CePtIn (P-62m) by r²SCAN => max. phonon frequency 169 cm-1, average phonon wavenumber 98 cm-1, Debye temperature from the mean phonon frequency 188 K, largest frequency gap in the phonon band structure 0 cm-1, zero-point energy 18.3 meV/atom, specific heat at constant volume at 298 K 0.163 J/g·K
delafossite copper aluminum dioxide (R-3m) by r²SCAN => u_rms of Cu along c at 298 K 0.054 angstrom, root-mean-square displacement of copper perpendicular to the c axis at 298 K 0.098 angstrom, u_rms of Al along c at 298 K 0.063 angstrom, root-mean-square displacement of aluminum perpendicular to the c axis at 298 K 0.055 angstrom, u_rms of O along c at 298 K 0.058 angstrom, root-mean-square displacement of oxygen perpendicular to the c axis at 298 K 0.064 angstrom